First-principles data

Ru$_2$CuAg (Pmmm), on the lattice of Ru2IrAg by PBEsol => mean nearest-neighbour distance 2.536 angstrom, average Cu-site bond length (12 nearest neighbors) 2.668 angstrom
ScAu$_5$ (F-43m) by PBEsol => DOS within ~0.2 eV of E$_F$ 0.559 states/eV per atom, Hill-averaged shear modulus G$_H$ 39.16 GPa, VRH Young's modulus 108.1 GPa, single-crystal elastic constant C11 189.2 GPa, single-crystal elastic constant C12 130.6 GPa, single-crystal elastic constant C44 47.56 GPa
Bi$_5$SbWO$_{12}$ (P1), +4.5% biaxial strain in the (010) plane, other dimensions held by DD-PBE0 => theoretical E$_{gap}$ 3.78 eV
CaAg$_2$Se$_2$ (P-3m1) by PBEsol => enthalpy of formation -0.83 eV/atom